Computed values

crystal; case; theory; remark; result
amorphous Al2O3 with 7.2 OH per 100 Å² of surface; reaction BCl3 → BCl2* + Cl*, lateral cell area: 1.11 nm²; HSE06-D3(BJ)//r2SCAN+rVV10; "r2SCAN+rVV10 missed its lab check on barriers; one patch of a glass that a learned potential made; other bonds change too; the slab has a lower form"; ΔE_TS (vs. separated reactants) -1.51 eV
amorphous SiO2 with 4.1 OH per nm²; "reaction O-H* + Ru(EtCp)2 → O-Ru(EtCp)* + EtCpH (Ru(EtCp)2 = bis(ethylcyclopentadienyl)ruthenium) at a full inhibitor layer of dichlorodimethylsilane (bound by SiMe2Cl2 + H* → SiC2H6Cl* + HCl; 2.8 per nm²), 1.45 nm² cell"; rev-vdW-DF2//r2SCAN+rVV10; "not checked against measurements; one patch of a glass that a learned potential made; the slab has a lower form"; "ΔE_TS (vs. separated reactants) 1.69 eV; activation barrier relative to the adsorbed state 2.25 eV; final-state energy with products adsorbed, relative to reactants at infinite separation 1.39 eV; reaction energy from the separated reactants to the separated products 2.14 eV"
amorphous HfO2 with 6.7 OH per nm²; "reaction [C4H10O3P]H* + HfCl4 → [C4H10O3P]HfCl3* + HCl at a full inhibitor layer of butylphosphonic acid (bound by BuPO3H2 + OH* → PC4H10O3* + H2O; 3.3 per nm²), 1.19 nm² cell"; rev-vdW-DF2//r2SCAN+rVV10; "not checked against measurements; an unconfirmed saddle; one patch of a glass that a learned potential made"; "ΔE_TS (vs. separated reactants) -0.47 eV; activation barrier relative to the adsorbed state 0.47 eV"
bare Ru(0001) surface; "reaction Hf(OtBu)4 → Hf(OtBu)3* + OtBu* (Hf(OtBu)4 = tetrakis(tert-butoxo)hafnium) at a full inhibitor layer of bis(dimethylamino)dimethylsilane (bound by SiMe2(NMe2)2 → SiC6H17N2* + ½ H2; 1.9 per nm²), less one molecule per cell,, lateral cell area: 1.57 nm²"; r2SCAN+rVV10; not checked against measurements; "ΔE_TS (vs. separated reactants) 1.47 eV; activation barrier relative to the adsorbed state 2.91 eV; change in transition-state energy due to the inhibitor (inhibited − uninhibited, most favorable site on each) 3.91 eV"
bare Cu(111) surface; "reaction MoO2Cl2 → MoO2Cl* + Cl* at a full inhibitor layer of butylphosphonic acid (bound by BuPO3H2 → PC4H10O3* + ½ H2; 5.4 per nm²), lateral cell area: 1.48 nm²"; optB88-vdW//r2SCAN+rVV10; "not checked against measurements; from a constrained structure, not a true saddle; includes a rearrangement of the surface; the inhibitors move aside, over an unknown barrier; the top may be a constrained point on the way into the layer"; "ΔE_TS (vs. separated reactants) 1.93 eV; change in transition-state energy due to the inhibitor (inhibited − uninhibited, most favorable site on each) 2.73 eV"
bare W(110) surface; "reaction Ru(EtCp)2 → Ru(EtCp)* + EtCp* (Ru(EtCp)2 = bis(ethylcyclopentadienyl)ruthenium) at a full inhibitor layer of acetylacetone (enol) (bound by Hacac → C5H7O2* + ½ H2; 2.7 per nm²), lateral cell area: 1.48 nm²"; rev-vdW-DF2//r2SCAN+rVV10; "not checked against measurements; a structure isn't fully relaxed; from a constrained structure, not a true saddle; the inhibitors move aside, over an unknown barrier"; "ΔE_TS (vs. separated reactants) 4.70 eV; activation barrier relative to the adsorbed state 5.38 eV; change in transition-state energy due to the inhibitor (inhibited − uninhibited, most favorable site on each) 7.59 eV"
amorphous-phase Si2N2O; reaction Si-N + HF → Si-F + H-N of one molecule with one Si-N bond, for one 1.75 Å Si–N bond chosen for its low-energy transition state, attacked Si coordinated by 4 N, leaving N by 3 Si, Si–N–Si angles 115° and 154° to that bond; r2SCAN on r2SCAN+rVV10 geometries; "barely checked against measurements; a learned potential made the glass; probably about 0.2 eV too low, to judge by coupled cluster on molecules; the attacked bond doesn't fully break"; "energy of the transition state with respect to the separated reactants (free molecule and glass) 0.14 eV; barrier to reaction from the molecule's energetically most favourable state beside the bond 0.38 eV"
a-Si3N4 surface bearing 4.3 NH2 groups and 4.3 NH groups per nm²; "reaction N-H* + HfCp(NMe2)3 → N-Hf(C5H5)(NMe2)2* + HNMe2 (HfCp(NMe2)3 = (cyclopentadienyl)tris(dimethylamido)hafnium) at a full inhibitor layer of acetylacetone (enol) (bound by Hacac + NH2* → C5H7O2* + NH3; 3.4 per nm²), lateral cell area: 1.16 nm²"; optB88-vdW//r2SCAN+rVV10; "not checked against measurements; from a constrained structure, not a true saddle; its edge-sharing tetrahedra may be unusually reactive; one patch of a glass that a learned potential made; the slab has a lower form"; "ΔE_TS (vs. separated reactants) 7.02 eV; activation barrier relative to the adsorbed state 7.89 eV; change in transition-state energy due to the inhibitor (inhibited − uninhibited, most favorable site on each) 7.63 eV"
clean TiN(100); "reaction [C4H10N]* + MoO2Cl2 → Cl* + [C4H10N]MoO2Cl* at a full inhibitor layer of butylamine (bound by BuNH2 → C4H10N* + ½ H2; 5.6 per nm²), lateral cell area: 1.78 nm²"; rev-vdW-DF2//r2SCAN+rVV10; "not checked against measurements; from a constrained structure, not a true saddle; the top may be a constrained point on the way into the layer"; ΔE_TS (vs. separated reactants) 0.04 eV
amorphous Ta2O5 with 4.7 OH per nm²; "reaction O-[C4H12NSi]* + Ru(EtCp)2 → O-Ru(EtCp)* + [C4H12NSi]EtCp (Ru(EtCp)2 = bis(ethylcyclopentadienyl)ruthenium) at a full inhibitor layer of bis(dimethylamino)dimethylsilane (bound by SiMe2(NMe2)2 + H* → SiC4H12N* + C2H7N; 3.1 per nm²), 1.27 nm² cell"; HSE06-D3(BJ)//r2SCAN+rVV10; "not checked against measurements; from a constrained structure, not a true saddle; one patch of a glass that a learned potential made; the slab has a lower form"; "ΔE_TS (vs. separated reactants) 5.50 eV; activation barrier relative to the adsorbed state 6.16 eV"
amorphous-phase HfSiO4; reaction Hf-O + H2O → Hf-OH + H-O of one molecule with one Hf-O bond, one typical reaction site, bond length 2.24 Å, first shell of the attacked Hf: 6 O, of the leaving O: 1 Si and 2 Hf at 104° and 127° to the bond; rev-vdW-DF2 on r2SCAN+rVV10 geometries; "barely checked against measurements; a learned potential made the glass; other bonds change too; probably about 0.2 eV too low, to judge by coupled cluster on molecules; the search is unsure in glasses with a metal; the attacked bond doesn't fully break"; energy of the transition state with respect to the separated reactants (free molecule and glass) 0.45 eV